First-principles data

CoSiF6·6H2O [P-1, no. 2]
functional: HSE06
calculated band gap Eg: 5.11 eV

Ta2SiTe4 [P2_1/c, no. 14]
functional: HSE06
calculated band gap Eg: 0.29 eV

Mg2In2Sn3 [Cmmm, no. 65]
functional: r2SCAN
calculated band gap Eg: 0.00 eV

Ba7Sr5Mo4N16 [P2_1, no. 4]
functional: HSE06
calculated band gap Eg: 3.07 eV

Rb2H4TeO6 [C2/c, no. 15]
functional: r2SCAN+rVV10
calculated band gap Eg: 3.55 eV

C30H22F10N2O4 [P-1]
functional: HSE06
calculated band gap Eg: 3.55 eV

La3CoO6 [Cmc2_1, no. 36]
functional: HSE06
calculated band gap Eg: 3.30 eV

6H-perovskite Ba3BiIr2O9
functional: HSE06
calculated band gap Eg: 0.65 eV

HgZnS2 [Pmn21]
functional: HSE06
calculated band gap Eg: 1.49 eV

K2CeI4Cl2 [C2/m, no. 12]
functional: r2SCAN+rVV10
calculated band gap Eg: 0.84 eV

Ti6ON2 [P-31m, no. 162]
functional: HSE06
calculated band gap Eg: 0.00 eV

RbCuBr3 [I4/mmm, no. 139]
functional: r2SCAN+U+rVV10
calculated band gap Eg: 0.00 eV

VCrB4 [I-4m2, no. 119]
functional: r2SCAN
calculated band gap Eg: 0.00 eV

Si3H [R-3m, no. 166]
functional: HSE06
calculated band gap Eg: 1.45 eV

C10H10Br2N6O2Zn [P2_1/m, no. 11]
functional: HSE06
calculated band gap Eg: 3.26 eV

ordered Hg0.5Cd0.5Te [P3m1, no. 156]
functional: HSE06
calculated band gap Eg: 0.61 eV

AgS2O6Cl2 [P-1, no. 2]
functional: r2SCAN+rVV10
calculated band gap Eg: 0.80 eV

YBr2F [Immm, no. 71]
functional: HSE06
calculated band gap Eg: 4.76 eV

NaPb2RhO6 [R3, no. 146]
functional: HSE06
calculated band gap Eg: 0.00 eV

ordered BaTe0.8Se0.2 [Immm, no. 71]
functional: GW (G₀W₀@r2SCAN)
calculated band gap Eg: 2.96 eV

RbTlGeSe2S [C2/m, no. 12]
functional: r2SCAN+rVV10
calculated band gap Eg: 1.79 eV

Na2BaSnTe4 [I-42m, no. 121]
functional: HSE06
calculated band gap Eg: 1.13 eV

NaLaCd2O4 [I4/mmm, no. 139]
functional: HSE06
calculated band gap Eg: 1.67 eV

Fr5RbF6 [C2/m, no. 12]
functional: HSE06
calculated band gap Eg: 6.33 eV

ordered AgTe0.2Se0.8 [P-1, no. 2]
functional: r2SCAN
calculated band gap Eg: 0.00 eV

LaFeN2 [P3_121, no. 152]
functional: HSE06
calculated band gap Eg: 2.49 eV

Cs6ZnF8 [R-3, no. 148]
functional: r2SCAN
calculated band gap Eg: 5.67 eV

FeVSbO6 [P4_2nm, no. 102]
functional: HSE06
calculated band gap Eg: 3.10 eV

chalcopyrite MgGeP2
functional: HSE06
calculated band gap Eg: 2.10 eV
expt.: MgGeP2 (sphalerite, F-43m): band gap 2.0 eV

LaPt4Zn [F-43m, no. 216]
functional: r2SCAN
calculated band gap Eg: 0.00 eV

Ti4NbTe8 [C2/m, no. 12]
functional: r2SCAN+rVV10
calculated band gap Eg: 0.00 eV

HgInTeI [P3m1, no. 156]
functional: HSE06
calculated band gap Eg: 1.46 eV